DFT results

lutetium-doped Ga$_{0.75}$Sc$_{0.25}$N, hexagonal BN-like polymorph with planarity enforced, 2.08% cation-site doping, stress-free, one quasi-random Ga35Sc12LuN48 cell by LDA (remark: the same calculation in HSE06 missed its lab check) → calculated energy band gap (counting any defect levels) 1.74 eV
polar orthorhombic (Pca21) HfO2 with Ti on 6.25% of the cation sites, (111) film at +1% biaxial strain, one quasi-random Hf30Ti2O64 cell by LDA (remark: not checked against measurements) → calculated energy band gap (counting any defect levels) 3.00 eV
Pca2₁ Hf$_{0.5}$Zr$_{0.5}$O$_{2}$ with 6.25% Er on cation sites, compensated by vacancies on 1.56% of O sites, stress-free, one quasi-random Hf15Zr15Er2O63 cell by HSE06 (remark: not checked against measurements; 4f levels left out) → calculated energy band gap (counting any defect levels) 4.97 eV
Ca-doped tetragonal (P42/nmc) HfO$_{2}$ with Ca on 3.12% of cation sites and compensating vacancies on 1.56% of O sites, clamped to the polar phase's (111) plane at +1% biaxial strain, in its own lowest orientation, one quasi-random Hf31CaO63 cell by r2SCAN (remark: not checked against measurements; the tetragonal cell is distorted, and is tetragonal only on average) → calculated energy band gap (counting any defect levels) 4.85 eV
Pca2₁ Hf$_{0.5}$Zr$_{0.5}$O$_{2}$ with 6.25% Y on cation sites, compensated by vacancies on 1.56% of O sites, (001) film at -3% biaxial strain, one quasi-random Hf15Zr15Y2O63 cell by LDA (remark: not checked against measurements) → calculated energy band gap (counting any defect levels) 3.34 eV
Ba$_{4}$Sn$_{3}$O$_{10}$ [I4/mmm, tetragonal] by HSE06 on r²SCAN+rVV10 geometries → calculated energy band gap 3.23 eV
Si-doped m-Hf$_{0.5}$Zr$_{0.5}$O$_{2}$ (P21/c), 6.25 cat% Si, clamped to the polar phase's (111) plane at +2% biaxial strain, in its own lowest orientation, one quasi-random Hf15Zr15Si2O64 cell by r2SCAN (remark: not checked against measurements) → calculated energy band gap (counting any defect levels) 4.32 eV
polar orthorhombic (Pca21) Hf0.5Zr0.5O2 with Y on 6.25% of the cation sites, compensating vacancies on 1.56% of the O sites and uncompensated vacancies on 3.12% of the O sites, stress-free, one quasi-random Hf15Zr15Y2O61 cell by HSE06 on r²SCAN+rVV10 geometries (remark: not checked against measurements) → calculated energy band gap (counting any defect levels) 1.90 eV
charge-compensated Gd/Ga co-doped polar orthorhombic ZrO$_{2}$ (Pca2_1) with Gd on 3.12% and Ga on 3.12% of cation sites and vacancies on 1.56% of O sites, stress-free, one quasi-random Zr30GdGaO63 cell, uniform polarization reversal with oxygen crossing the cation planes, through Pbcm by HSE06 on r²SCAN+rVV10 geometries (remark: 4f levels left out) → calculated energy band gap (at the transition state) 4.96 eV
(111) superlattice composed of the perovskites SrTiO$_{3}$ and SrZrO$_{3}$, 2 and 2 cation planes in turn, stress-free, space group Pc by PBEsol (remark: not checked against measurements) → calculated energy band gap 2.61 eV
AbC BcA stacking configuration of parallel bilayer SnS$_{2}$, sites lettered from the bottom, anions in capitals by HSE06 on r²SCAN+rVV10 geometries (remark: not checked against measurements) → calculated energy band gap 2.25 eV
Pca2₁ ZrO$_{2}$ with Ba on 3.12% and Nb on 6.25% of the cation sites, stress-free, one quasi-random Zr29Nb2BaO64 cell by HSE06 (remark: not checked against measurements) → calculated energy band gap (counting any defect levels) 4.56 eV
Pca2₁ Hf$_{0.5}$Zr$_{0.5}$O$_{2}$ with 3.12% Ca on cation sites, compensated by vacancies on 1.56% of O sites, (111) film at -3% biaxial strain, one quasi-random Zr16Hf15CaO63 cell by PBEsol (remark: not checked against measurements) → calculated energy band gap (counting any defect levels) 3.64 eV
non-polar orthorhombic (Pbcn) HfO2 with Zr on 50% of the cation sites, with the dopants filling adjacent cation planes in turn, normal to the polar phase's a axis, stress-free, Hf16Zr16O64 cell by HSE06 on r²SCAN+rVV10 geometries → calculated energy band gap (counting any defect levels) 6.25 eV
rocksalt AlN co-doped with 8.33% Be on the cation sublattice and 8.33% O on the anion sublattice, stress-free, one quasi-random Al44Be4N44O4 cell by LDA (remark: the same calculation in HSE06 missed its lab check) → calculated energy band gap (counting any defect levels) 4.74 eV
zinc blende AlN with Ca on 16.7% of the cation sites and Ta on 8.33% of the cation sites, stress-free, one quasi-random Al36Ca8Ta4N48 cell by r2SCAN (remark: the same calculation in HSE06 missed its lab check) → calculated energy band gap (counting any defect levels) 0.99 eV
AbA BcB-stacked MoS$_{2}$ bilayer at 0° twist, under a vertical pressure of 4 GPa, sites lettered from the bottom, anions in capitals by HSE06 on r²SCAN+rVV10 geometries (remark: not checked against measurements) → calculated energy band gap 1.35 eV
Ruddlesden–Popper (RP) compound Ca$_{2}$TiO$_{4}$, (001) film at +2% biaxial strain, space group P42/ncm by DD-PBE0 on r²SCAN+rVV10 geometries (remark: not checked against measurements) → calculated energy band gap 4.00 eV
wurtzite ZnO with Ca on 25% of the cation sites, stress-free, one quasi-random Zn36Ca12O48 cell by HSE06 (remark: this method missed its lab check) → calculated energy band gap (counting any defect levels) 3.11 eV
monolayer H-WTe2 on a polar monolayer of α-In2Se3, 2×2 on √3×√3 cells, rotated by 30°, the polar layer strained to fit, the polar layer's dipole towards H-WTe2, which lies on its fourfold side by rev-vdW-DF2 (remark: not checked against measurements) → calculated energy band gap 0.57 eV
Ti-doped m-ZrO$_{2}$ (P21/c), 6.25 cat% Ti, clamped to the polar phase's (111) plane at +3% biaxial strain, in its own lowest orientation, one quasi-random Zr30Ti2O64 cell by LDA (remark: not checked against measurements) → calculated energy band gap (counting any defect levels) 3.20 eV
boron-doped GaN, hexagonal BN-like polymorph with planarity enforced, 4.17% cation-site doping, clamped to the wurtzite phase's (0001) plane at -3% biaxial strain, one quasi-random Ga46B2N48 cell by LDA (remark: the same calculation in HSE06 missed its lab check) → calculated energy band gap (counting any defect levels) 1.81 eV
Ruddlesden–Popper (RP) compound Ba$_{3}$Ti$_{2}$O$_{7}$, (001) film at -2% biaxial strain, space group I4/mmm by HSE06 on r²SCAN+rVV10 geometries (remark: not checked against measurements) → calculated energy band gap 3.49 eV
rutile TiO$_{2}$, (100) film at +1% biaxial strain, space group C2/m by DD-PBE0 on r²SCAN+rVV10 geometries (remark: not checked against measurements; its symmetry isn't settled) → calculated energy band gap 2.99 eV
rutile-phase TiO$_{2}$ containing 2 Ga and 1 Mo in place of Ti atoms per 8 formula units, lowest arrangement found, stress-free, space group Imm2 by PBEsol (remark: not checked against measurements) → calculated energy band gap 1.72 eV
rock salt AlN with Zr on 18.8% of the cation sites and compensating vacancies on 6.25% of the cation sites, stress-free, one quasi-random Al36Zr9N48 cell by HSE06 on r²SCAN+rVV10 geometries (remark: this method missed its lab check) → calculated energy band gap (counting any defect levels) 2.77 eV
perovskite-phase SrTiO$_{3}$ with Ba occupying 3 of the Sr sites in 4 formula units, lowest arrangement found, (001) film at +3% biaxial strain, space group Pmm2 by PBEsol (remark: not checked against measurements; for one orientation of the dopants) → calculated energy band gap 2.36 eV
Pca2₁ HfO$_{2}$ with Ga on 12.5% and Nb on 12.5% of the cation sites, stress-free, one quasi-random Hf24Ga4Nb4O64 cell, uniform polarization reversal through the tetragonal structure by HSE06 on r²SCAN+rVV10 geometries (remark: the tetragonal structure is distorted) → calculated energy band gap (at the transition state) 4.67 eV
Si-doped polar orthorhombic (Pca2_1) HfO$_{2}$ with Si on 6.25% of the cation sites and uncompensated vacancies on 1.56% of the O sites, stress-free, one quasi-random Hf30Si2O63 cell, uniform polarization reversal with the polar and spacer layers swapping roles by HSE06 on r²SCAN+rVV10 geometries (remark: another path to the same state is lower) → calculated energy band gap (at the transition state) 2.77 eV
tetragonal (P42/nmc) HfO2 with Ce on 12.5% of the cation sites, with the dopants clustered on neighbouring sites, stress-free, Hf28Ce4O64 cell by LDA (remark: not checked against measurements; the tetragonal cell is distorted, and is tetragonal only on average) → calculated energy band gap (counting any defect levels) 2.24 eV
anatase TiO2 with 2 P for Ti and 2 N for O in 8 formula units, lowest arrangement found, stress-free, space group P21 by HSE06 on r²SCAN+rVV10 geometries (remark: not checked against measurements) → calculated energy band gap 3.30 eV
polar orthorhombic (Pca21) Hf0.5Zr0.5O2 with Sc on 6.25% of the cation sites, compensating vacancies on 1.56% of the O sites and uncompensated vacancies on 3.12% of the O sites, stress-free, one quasi-random Hf15Zr15Sc2O61 cell, lowest unconstrained path found for polarization reversal in 32 formula units by HSE06 on r²SCAN+rVV10 geometries → calculated energy band gap (at the transition state) 2.14 eV